DFT results

crystal  symmetry  functional  result
InLa₂Sc  I4/mmm  r2SCAN  La 5d orbital occupancy per atom 2.5; band center ε_5d − EF of occupied La states -1.22 eV; La 4f orbital occupancy per atom 0.1; band center ε_4f − EF of occupied La states -0.75 eV; Sc 3d orbital occupancy per atom 1.5; band center ε_3d − EF of occupied Sc states -0.88 eV
BaNiPu₂S₄  Cmcm  r2SCAN  Ba 5p orbital occupancy per atom 6.0; band center ε_5p − EF of occupied Ba states -14.02 eV; Ni 3d orbital occupancy per atom 8.9; band center ε_3d − EF of occupied Ni states -1.54 eV; Pu 6d orbital occupancy per atom 2.2; Pu 5f orbital occupancy per atom 5.4
Fe₁₄GaTi  Cmmm  r2SCAN  Ti 3d orbital occupancy per atom 3.0; band center ε_3d − EF of occupied Ti states -2.18 eV; Fe 3d orbital occupancy per atom 6.8; band center ε_3d − EF of occupied Fe states -2.34 eV; Ga 4s orbital occupancy per atom 1.3; band center ε_4s − EF of occupied Ga states -7.68 eV
C₁₈H₂₆N₆O₁₀  P1̄  r²SCAN+rVV10  C 2p orbital occupancy per atom 2.6; band center ε_2p − E_VBM of occupied C states -5.07 eV; H 1s orbital occupancy per atom 0.6; band center ε_1s − E_VBM of occupied H states -5.70 eV; O 2p orbital occupancy per atom 4.7; band center ε_2p − E_VBM of occupied O states -3.08 eV
BiGeTe3  P21/m  r²SCAN+rVV10  Bi 6s orbital occupancy per atom 2.0; band center ε_6s − EF of occupied Bi states -10.75 eV; Bi 6p orbital occupancy per atom 2.7; Ge 4s orbital occupancy per atom 1.7; band center ε_4s − EF of occupied Ge states -7.79 eV; Ge 4p orbital occupancy per atom 2.3
Se₂Ti  P3̄c1  r²SCAN+rVV10  Ti 3d orbital occupancy per atom 2.7; band center ε_3d − EF of occupied Ti states -2.94 eV; Se 4p orbital occupancy per atom 4.5; band center ε_4p − EF of occupied Se states -2.96 eV
Ca₃PdRh  Fmmm  r2SCAN  Rh 4d orbital occupancy per atom 9.0; band center ε_4d − EF of occupied Rh states -1.82 eV; Pd 4d orbital occupancy per atom 9.7; band center ε_4d − EF of occupied Pd states -2.73 eV
La₂Ni₃Ru  R3̄m  r2SCAN  La 5d orbital occupancy per atom 2.5; band center ε_5d − EF of occupied La states -2.64 eV; La 4f orbital occupancy per atom 0.3; band center ε_4f − EF of occupied La states -1.72 eV; Ni 3d orbital occupancy per atom 8.8; band center ε_3d − EF of occupied Ni states -1.80 eV
O₃Te  C2/m  r²SCAN+rVV10  Te 5s orbital occupancy per atom 0.8; band center ε_5s − E_VBM of occupied Te states -9.48 eV; Te 5p orbital occupancy per atom 1.3; band center ε_5p − E_VBM of occupied Te states -4.95 eV; O 2p orbital occupancy per atom 4.9; band center ε_2p − E_VBM of occupied O states -2.03 eV
K₃LuO₈P₂  P2₁/m  r2SCAN  P 3p orbital occupancy per atom 1.1; band center ε_3p − E_VBM of occupied P states -4.77 eV; O 2p orbital occupancy per atom 5.1; band center ε_2p − E_VBM of occupied O states -2.42 eV
O₄PSrTl  P2₁/m  r²SCAN+rVV10  Tl 6s orbital occupancy per atom 1.9; band center ε_6s − E_VBM of occupied Tl states -2.32 eV; Tl 6p orbital occupancy per atom 0.5; band center ε_6p − E_VBM of occupied Tl states -2.28 eV; P 3p orbital occupancy per atom 1.0; band center ε_3p − E_VBM of occupied P states -4.40 eV
AuLaSrZn  F4̄3m  r2SCAN  Zn 3d orbital occupancy per atom 10; band center ε_3d − EF of occupied Zn states -7.30 eV